| Crystal | Symmetry | Theory | Result |
|---|---|---|---|
| orthorhombic GdPt9 | Cmmm | GGA-PBE | D_calc 19.20 g/cm^3; signed distance to the hull of all other phases (positive above) 77 meV per atom; E_coh per atom 5.69 eV per atom; density of states at the Fermi level 1.47 per eV per atom |
| wurtz-stannite Li2CdSnS4 | - | r²SCAN | D_calc 3.39 g/cm^3; signed distance to the hull of all other phases (positive above) -11 meV per atom; E_coh per atom 3.43 eV per atom |